DFT results

formula & space group & system & method & remark & result \\
\hline
HfZrTa2Se8 & C2/m & - & vdW-DF-cx & doubtful: it includes the strain energy of another functional's geometry & E$_f$ -1.07 eV per atom \\
Ga2SSe2 & Cc & - & DFT-HSE06 & - & theoretical bandgap energy 2.62 eV \\
InIrZrMg & F$\bar{4}$3m, No. 216 & -3% [110] uniaxial strain & DFT-r2SCAN & - & theoretical lowest direct band-gap energy E$_{dir}$ 1.498 eV \\
Pd$_3$NbMg$_2$ & P4/mmm, No. 123 & biaxial ε$_∥$ = -1%, (100) plane & DFT-r2SCAN & - & electronic density of states near the Fermi level (within about 0.2 eV) 0.375 states/eV per atom; strain energy per atom 2.443 meV per atom; mean in-plane normal stress in the tension-positive convention -2.586 GPa \\